Computed values

compound	symmetry	system	method	remark	result
cubic IrPt3Si8	Pm-3m	-	PBEsol	-	density of states N(E) averaged over approximately E_F ± 0.4 eV 0.167 states/eV per atom
monoclinic HfTi5Mo2Ga4	C2/m	(001)-plane biaxial strain: +0.8%	HSE06	-	density of states N(E) averaged over approximately E_F ± 0.4 eV 0.347 states/eV per atom; E_strain 1.873 meV/atom; average in-plane normal stress (+ tensile, − compressive) 2.289 GPa
rocksalt yttrium monoselenide	-	-	LDA	-	density of states N(E) averaged over approximately E_F ± 0.4 eV 0.433 states/eV per atom
trigonal SnCd5Se5Te	P3m1	-	HSE06	-	density of states N(E) averaged over approximately E_F ± 0.4 eV 0.102 states/eV per atom
orthorhombic ZrSc	Pmma	periodic 1/1 multilayer	HISS	-	density of states N(E) averaged over approximately E_F ± 0.4 eV 0.892 states/eV per atom
A15 Mo3Pt	Pm-3n	-	r²SCAN	-	density of states N(E) averaged over approximately E_F ± 0.4 eV 0.994 states/eV per atom; polycrystalline shear modulus in the Voigt-Reuss-Hill approximation 88.48 GPa; modulus of elasticity (Hill average) 240.5 GPa; C11 518.0 GPa; C12 167.9 GPa; C44 53.95 GPa
BaAg2	P6/mmm	-	r2SCAN+rVV10+SOC	-	density of states N(E) averaged over approximately E_F ± 0.4 eV 0.425 states/eV per atom
hexagonal TaB2 (tantalum diboride)	P6_3/mmc	-	rSCAN	-	density of states N(E) averaged over approximately E_F ± 0.4 eV 0.100 states/eV per atom
monoclinic CuGe2As3	Cm	-	r2SCAN+SOC	-	density of states N(E) averaged over approximately E_F ± 0.4 eV 0.109 states/eV per atom
tetragonal Ti3WCo2	P4/mmm	-	PBEsol	-	density of states N(E) averaged over approximately E_F ± 0.4 eV 0.940 states/eV per atom
monoclinic Y3LuSb2Te2	Cm	-	r2SCAN+D3(BJ)-ATM	-	density of states N(E) averaged over approximately E_F ± 0.4 eV 0.390 states/eV per atom; mixing energy relative to Y2SbTe and Lu2SbTe in the R-3m structure 0.148 meV/atom
monoclinic Pd3CuAg2O6	P2/m	-	LDA	-	density of states N(E) averaged over approximately E_F ± 0.4 eV 0.434 states/eV per atom
tetragonal Ba2Sr2InGa3Al4	I4mm	+4.5% [110]/[001] shear strain	HSE06	-	density of states N(E) averaged over approximately E_F ± 0.4 eV 0.238 states/eV per atom; E_strain 4.582 meV/atom; shear stress 1.176 GPa
orthorhombic SrAgCuSi2	F222	-	HSE06	-	density of states N(E) averaged over approximately E_F ± 0.4 eV 0.272 states/eV per atom
beta-diniobium carbide	-	-	LAK	-	density of states N(E) averaged over approximately E_F ± 0.4 eV 0.415 states/eV per atom
monoclinic Ba2SrAu3O6	C2/m	-	HSE06	doubtful: the cells may differ in a second way, such as a distortion that only some of them made, so their differences needn't come from the stated change	density of states N(E) averaged over approximately E_F ± 0.4 eV 0.733 states/eV per atom; max. Γ phonon freq. (computed cell) 683.0 cm⁻¹; mixing energy relative to BaAuO2 and SrAuO2 in the R-3m structure -13.87 meV/atom
orthorhombic Ti6HfNb2In3	Cmmm	(001) plane strained biaxially by +2.4%, remaining dimensions unchanged	r²SCAN	-	density of states N(E) averaged over approximately E_F ± 0.4 eV 1.129 states/eV per atom; E_strain 15.74 meV/atom; average in-plane normal stress (+ tensile, − compressive) 5.344 GPa
PdSi2	Fm-3m	-	HSE06	-	density of states N(E) averaged over approximately E_F ± 0.4 eV 0.242 states/eV per atom
alpha-tin	Fd-3m	-	LDA	-	density of states N(E) averaged over approximately E_F ± 0.4 eV 0.082 states/eV per atom
monoclinic YRh	P2_1/m	-	r²SCAN	-	density of states N(E) averaged over approximately E_F ± 0.4 eV 0.397 states/eV per atom; max. Γ phonon freq. (computed cell) 175.2 cm⁻¹
tetragonal Ta2MnFeRu4	I4/mmm	-	PBEsol+SOC	-	density of states N(E) averaged over approximately E_F ± 0.4 eV 0.897 states/eV per atom; largest on-site spin moment 3.189 μB; maximum absolute local orbital moment 0.096 μB
B1 scandium nitride	-	-	MN12-L	-	density of states N(E) averaged over approximately E_F ± 0.4 eV 0.012 states/eV per atom
cubic ScPdCu4	F-43m	-	AM05	-	density of states N(E) averaged over approximately E_F ± 0.4 eV 0.536 states/eV per atom
Fe2Zn2OSe3	C222	on the lattice of Fe2Zn2OTe3	PBEsol	-	density of states N(E) averaged over approximately E_F ± 0.4 eV 0.752 states/eV per atom; max. Γ phonon freq. (computed cell) 306.1 cm⁻¹; largest on-site spin moment 3.081 μB
monoclinic BaSrLa2Au4Sn4	C2/m	-	optB86b-vdW	-	density of states N(E) averaged over approximately E_F ± 0.4 eV 0.480 states/eV per atom
trigonal Ga2Al4N5P	P3m1	(11-20)-plane biaxial strain: +0.75%	r²SCAN	-	density of states N(E) averaged over approximately E_F ± 0.4 eV 0.045 states/eV per atom; E_strain 1.479 meV/atom; average in-plane normal stress (+ tensile, − compressive) 2.636 GPa
MnInSi	Pmmm	-	r²SCAN	-	density of states N(E) averaged over approximately E_F ± 0.4 eV 0.492 states/eV per atom; max. Γ phonon freq. (computed cell) 282.8 cm⁻¹; largest on-site spin moment 3.072 μB
triclinic WAl	P-1	at the lattice parameters of WPt	LDA	-	density of states N(E) averaged over approximately E_F ± 0.4 eV 0.506 states/eV per atom
orthorhombic W8AlGa3	Immm	-	r²SCAN	doubtful: the average over energy may be far from the value at the Fermi level itself, and can even change the other way	density of states N(E) averaged over approximately E_F ± 0.4 eV 0.611 states/eV per atom
monoclinic SnGe3	Cm	-	r²SCAN	-	density of states N(E) averaged over approximately E_F ± 0.4 eV 0.036 states/eV per atom; max. Γ phonon freq. (computed cell) 277.1 cm⁻¹
rhombohedral Ge3BiGaTe6	R3m	-	r2SCAN+rVV10	-	density of states N(E) averaged over approximately E_F ± 0.4 eV 0.284 states/eV per atom
HfSSe	P3m1	-	AM05	-	density of states N(E) averaged over approximately E_F ± 0.4 eV 0.262 states/eV per atom